- Si0.5Ge0.5(100)-(2×1) slab whose dimer atoms each carry one Cl, Cl atom (bonded to Si of the surface) of reacted ClF3 (split into Cl (on Si) and 3 × F (on Si)), coverage 0.82 per nm²: HSE06 ΔSCF on r2SCAN+rVV10 geometries (remark: not checked against measurements; one random arrangement of the alloy; other products may be lower) Cl 2p3/2 binding energy shift relative to Cl bonded to 3 F in gas-phase ClF3 -7.73 eV
- (0001) surface of α-quartz (SiO2) with 9.7 geminal silanol groups per nm², Cl atom (bonded to Si; one of 2 alike) of intact adsorbed SiCl2, coverage 0.70 per nm²: PBEsol ΔSCF on r2SCAN+rVV10 geometries (remark: not checked against measurements) Cl 2p3/2 XPS chemical shift referenced to the Cl atom bonded to Si in the free SiCl2 molecule -1.64 eV
- pristine aluminum (111) substrate, Cl atom (in Cl3Si; bonded to Si; one of 3 alike) of the adsorbed product of the step SiCl4 → SiCl3* + Cl*, coverage 0.91 per nm²: PBEsol ΔSCF on r2SCAN+rVV10 geometries (remark: not checked against measurements; the product may have lower forms) Cl 2p3/2 binding energy shift relative to Cl bonded to Si in gas-phase SiCl4 (work function of the adsorbate-free surface added) -3.34 eV
- OH-terminated amorphous HfO2 (6.7 OH nm⁻²), Cl atom (bonded to Nb; Cl-Nb 2.31 Å) of intact adsorbed NbCl5, coverage 0.84 per nm²: HSE06 ΔSCF on r2SCAN+rVV10 geometries (remark: not checked against measurements; one small patch, and a learned potential made the glass; a bond of the surface opens) Cl 2p3/2 CLS relative to gas-phase NbCl5 (Cl bonded to Nb, averaged over 5 atoms) -2.19 eV
- hydroxyl-covered monoclinic ZrO2(-111) with a bridging OH density of 4.5 × 10¹⁴ cm⁻², Cl atom (in BCl2; bonded to B, and to Zr of the surface; one of 2 alike) of the adsorbed product of the step O-H* + BCl3 → O-BCl2* + HCl, coverage 0.75 per nm²: r2SCAN ΔSCF on r2SCAN+rVV10 geometries (remark: not checked against measurements; the product may have lower forms) Cl 2p3/2 XPS chemical shift referenced to the Cl atom bonded to B in the free BCl3 molecule -3.23 eV, initial-state contribution to the Cl 2p3/2 core-level shift relative to Cl bonded to B in gas-phase BCl3 -1.48 eV, electronic relaxation part of the chlorine 2p3/2 XPS shift, referenced to Cl attached to B in BCl3 vapour -1.75 eV
- pristine tantalum (110) substrate, Cl atom (bonded to 3 Ta of the surface) of the adsorbed product of the step AlCl3 → AlCl2* + Cl*, coverage 0.81 per nm²: r2SCAN ΔSCF on r2SCAN+rVV10 geometries (remark: not checked against measurements; the product may have lower forms) Cl 2p3/2 binding energy shift relative to Cl bonded to Al in gas-phase AlCl3 (work function of the adsorbate-free surface added) -1.81 eV, Cl 2p3/2 BE shift, initial-state part (adsorbate-free surface WF added, reference: Cl bonded to Al in gas-phase AlCl3) 1.50 eV, electronic relaxation part of the work-function-corrected chlorine 2p3/2 XPS shift vs. Cl attached to Al in AlCl3 vapour (Φ of the adsorbate-free surface added) -3.31 eV
- hydroxylated wurtzite ZnO(0001), with 5.6 bridging OH per nm², Cl atom (bonded to 2 Zn of the surface) of reacted Cl2 (split into Cl (on Zn) and Cl (on O and Zn)), coverage 0.92 per nm²: r2SCAN ΔSCF on r2SCAN+rVV10 geometries (remark: not checked against measurements; the slab has an unscreened polarization field; other products may be lower) Cl 2p3/2 core-electron binding energy shift (ΔCEBE) relative to Cl bound to Cl in an isolated Cl2 molecule -6.47 eV, initial-state Cl 2p3/2 CLS vs Cl bonded to Cl in Cl2(g) -4.15 eV, final-state effect on the chlorine 2p3/2 core-level shift from chlorine bonded to another Cl atom in an isolated Cl2 molecule -2.32 eV
- bare (1-102) surface of α-Al2O3, Cl atom (bonded to Hf) of intact adsorbed HfCl4, coverage 0.82 per nm²: r2SCAN ΔSCF on r2SCAN+rVV10 geometries (remark: not checked against measurements) Cl 2p3/2 XPS chemical shift referenced to the Cl atom bonded to Hf in the free HfCl4 molecule -2.67 eV, initial-state contribution to the Cl 2p3/2 core-level shift relative to Cl bonded to Hf in gas-phase HfCl4 -1.70 eV, electronic relaxation part of the chlorine 2p3/2 XPS shift, referenced to Cl attached to Hf in HfCl4 vapour -0.97 eV
- bare Si(100), with buckled dimers (p(2×2)), Cl atom (in Cl3Si; bonded to Si; one of 3 alike) of the adsorbed product of the step SiCl3* → SiCl2* + Cl* (earlier: Si2Cl6 dissociates at its bond to SiCl3; SiCl3 = trichlorosilyl), coverage 0.85 per nm²: r2SCAN ΔSCF on r2SCAN+rVV10 geometries (remark: not checked against measurements; the product may have lower forms) Cl 2p3/2 XPS chemical shift referenced to the Cl atom bonded to Si in the free Si2Cl6 molecule -1.76 eV, initial-state contribution to the Cl 2p3/2 core-level shift relative to Cl bonded to Si in gas-phase Si2Cl6 -0.06 eV, electronic relaxation part of the chlorine 2p3/2 XPS shift, referenced to Cl attached to Si in Si2Cl6 vapour -1.70 eV
- clean Ge(100)-p(2×2) surface with asymmetric dimers, Cl atom (in Cl2Si; bonded to Si; one of 2 alike) of the adsorbed product of the step SiCl3* → SiCl2* + Cl* (earlier: Si2Cl6 dissociates at its bond to SiCl3; SiCl3 = trichlorosilyl), coverage 0.78 per nm²: PBEsol ΔSCF on r2SCAN+rVV10 geometries (remark: not checked against measurements; the product may have lower forms) Cl 2p3/2 XPS chemical shift referenced to the Cl atom bonded to Si in the free Si2Cl6 molecule -2.56 eV
- pristine cobalt (0001) substrate, Cl atom (bonded to Ti, and to 2 Co of the surface; one of 2 alike) of intact adsorbed TiCl4, coverage 1.19 per nm²: PBEsol ΔSCF on r2SCAN+rVV10 geometries (remark: not checked against measurements) Cl 2p3/2 binding energy shift relative to Cl bonded to Ti in gas-phase TiCl4 (work function of the adsorbate-free surface added) -1.97 eV
- bare AlN(10-10), Cl atom (bonded to Ta, and to Al of the surface; one of 4 alike) of intact adsorbed TaCl5, coverage 1.08 per nm²: r2SCAN ΔSCF on r2SCAN+rVV10 geometries (remark: not checked against measurements; partly dissociated, with a bond stretched by over 18%; at best metastable, as a reacted form is lower) Cl 2p3/2 CLS relative to gas-phase TaCl5 (Cl bonded to Ta, averaged over 5 atoms) -1.78 eV, initial-state Cl 2p3/2 core-level shift vs. Cl bonded to Ta in gas-phase TaCl5, averaged over 5 such atoms -0.67 eV, ΔEFS(Cl 2p3/2) relative to the mean over 5 Cl atoms bonded to Ta in gaseous TaCl5 -1.11 eV
- pristine CoSi2(111) terminated by a complete Si–Co–Si triple layer, Cl atom (in Cl5W; bonded to W, and to Si of the surface; one of 2 alike) of reacted WCl6 (split into Cl5W (on Co and Si) and Cl (on Si)), coverage 0.91 per nm²: PBEsol ΔSCF on r2SCAN+rVV10 geometries (remark: not checked against measurements; other products may be lower) Cl 2p3/2 binding energy shift relative to Cl bonded to W in gas-phase WCl6 (work function of the adsorbate-free surface added) -1.47 eV
- bare β-Si3N4(0001), Cl atom (bonded to Si, and to Si of the surface; Cl-Si 2.18 Å, Cl-surface Si 2.19 Å; one of 2 alike) of intact adsorbed Si2Cl6, coverage 0.67 per nm²: r2SCAN ΔSCF on r2SCAN+rVV10 geometries (remark: not checked against measurements; the surface is metastable, as it has a lower form; partly dissociated, with a bond stretched by over 18%; at best metastable, as a reacted form is lower) Cl 2p3/2 XPS chemical shift referenced to the Cl atom bonded to Si in the free Si2Cl6 molecule -0.49 eV, initial-state contribution to the Cl 2p3/2 core-level shift relative to Cl bonded to Si in gas-phase Si2Cl6 0.99 eV, electronic relaxation part of the chlorine 2p3/2 XPS shift, referenced to Cl attached to Si in Si2Cl6 vapour -1.48 eV
- W(110) surface with a 1/2 ML (2×1) oxygen overlayer in threefold sites, Cl atom (bonded to 3 W of the surface) of reacted MoO2Cl2 (split into ClMoO2 (on W) and Cl (on W)), coverage 0.88 per nm²: PBEsol ΔSCF on r2SCAN+rVV10 geometries (remark: not checked against measurements; other products may be lower) Cl 2p3/2 binding energy shift relative to Cl bonded to Mo in gas-phase MoO2Cl2 (work function of the adsorbate-free surface added) -2.15 eV
- hydroxylated hexagonal La2O3(0001) surface at a coverage of 10.0 OH nm⁻², Cl atom (bonded to Mo; accepting an H bond from O) of intact adsorbed MoO2Cl2, coverage 0.83 per nm²: HSE06 ΔSCF on r2SCAN+rVV10 geometries (remark: not checked against measurements; one of several forms of this termination; the surface is metastable, as it has a lower form; partly dissociated, with a bond stretched by over 18%; a bond of the surface opens; a little less sure, as it converged slowly) Cl 2p3/2 XPS chemical shift referenced to the Cl atom bonded to Mo in the free MoO2Cl2 molecule -4.41 eV
- clean (010) face of orthorhombic NiSi (Pnma, shortest axis b), Cl atom (bonded to W, and to Si of the surface; one of 2 alike) of intact adsorbed WCl5, coverage 0.89 per nm²: RPBE ΔSCF on r2SCAN+rVV10 geometries (remark: not checked against measurements; the thin slab distorts; the surface is metastable, as it has a lower form; at best metastable, as a reacted form is lower) Cl 2p3/2 binding energy shift relative to Cl bonded to H in gas-phase HCl (work function of the adsorbate-free surface added) -3.71 eV
- hydroxylated (111) surface of MgO with a bridging OH coverage of 13.1 nm⁻², Cl atom (no bond to the surface; accepting 3 H bonds from O; one of 2 alike) of reacted SiH2Cl2 (split into SiH2 (on O) and 2 × Cl (with no bond to the surface)), coverage 1.09 per nm²: r2SCAN ΔSCF on r2SCAN+rVV10 geometries (remark: not checked against measurements; other products may be lower) Cl 2p3/2 XPS chemical shift referenced to the Cl atom bonded to Si in the free SiH2Cl2 molecule -6.32 eV, initial-state contribution to the Cl 2p3/2 core-level shift relative to Cl bonded to Si in gas-phase SiH2Cl2 -5.05 eV, electronic relaxation part of the chlorine 2p3/2 XPS shift, referenced to Cl attached to Si in SiH2Cl2 vapour -1.27 eV
- bare Mo(110), Cl atom (bonded to W, and to 3 Mo of the surface; one of 2 alike) of intact adsorbed WOCl4, coverage 0.89 per nm²: r2SCAN ΔSCF on r2SCAN+rVV10 geometries (remark: not checked against measurements; partly dissociated, with a bond stretched by over 18%; at best metastable, as a reacted form is lower) Cl 2p3/2 binding energy shift relative to Cl bonded to W in gas-phase WOCl4 (work function of the adsorbate-free surface added) -1.91 eV, Cl 2p3/2 BE shift, initial-state part (adsorbate-free surface WF added, reference: Cl bonded to W in gas-phase WOCl4) 0.84 eV, electronic relaxation part of the work-function-corrected chlorine 2p3/2 XPS shift vs. Cl attached to W in WOCl4 vapour (Φ of the adsorbate-free surface added) -2.75 eV
- bare Rh(111), Cl atom (in Cl4W; bonded to W) of the adsorbed product of the step WCl5 → WCl4* + Cl*, coverage 1.01 per nm²: r2SCAN ΔSCF on r2SCAN+rVV10 geometries (remark: not checked against measurements; the product may have lower forms) Cl 2p3/2 binding energy shift relative to Cl bonded to H in gas-phase HCl (work function of the adsorbate-free surface added) -4.03 eV, Cl 2p3/2 BE shift, initial-state part (adsorbate-free surface WF added, reference: Cl bonded to H in gas-phase HCl) 0.03 eV, electronic relaxation part of the work-function-corrected chlorine 2p3/2 XPS shift vs. Cl attached to H in HCl vapour (Φ of the adsorbate-free surface added) -4.06 eV
- (2×2) phase of fcc-site O on Ir(111) at 1/4 ML coverage, Cl atom (bonded to Ge; 2.1 Å above the adsorbate-free surface's top heavy atom; one of 2 alike) of intact adsorbed GeCl4, coverage 0.98 per nm²: PBEsol ΔSCF on r2SCAN+rVV10 geometries (remark: not checked against measurements; at best metastable, as a reacted form is lower) Cl 2p3/2 binding energy shift relative to Cl bonded to Ge in gas-phase GeCl4 (work function of the adsorbate-free surface added) -2.52 eV
- NH-terminated TiN(111) (1 ML of NH on the sites of the next N layer), Cl atom (in ClH2Si; bonded to Si; accepting 2 H bonds from N) of the adsorbed product of the step N-H* + SiH2Cl2 → N-SiH2Cl* + HCl, coverage 1.08 per nm²: r2SCAN ΔSCF on r2SCAN+rVV10 geometries (remark: not checked against measurements; an idealized termination; the product may have lower forms; the hole is probably overscreened in this small cell) Cl 2p3/2 binding energy shift relative to Cl bonded to Si in gas-phase SiH2Cl2 (work function of the adsorbate-free surface added) -3.62 eV, electronic relaxation part of the work-function-corrected chlorine 2p3/2 XPS shift vs. Cl attached to Si in SiH2Cl2 vapour (Φ of the adsorbate-free surface added) -1.94 eV
- bare 4H-SiC(11-20), Cl atom (in C2H6ClSi; bonded to Si, and to Si of the surface) of reacted SiMe3Cl (split into C2H6ClSi (on C and Si) and CH3 (on Si)), coverage 0.93 per nm²: r2SCAN ΔSCF on r2SCAN+rVV10 geometries (remark: not checked against measurements; other products may be lower) Cl 2p3/2 binding energy shift relative to Cl bonded to Si in gas-phase trimethylchlorosilane 0.54 eV, initial-state part of the Cl 2p3/2 shift (relative to Cl bonded to Si in gaseous SiMe3Cl) 2.53 eV, final-state (screening) part of the Cl 2p3/2 shift (relative to Cl bonded to Si in gaseous SiMe3Cl) -1.99 eV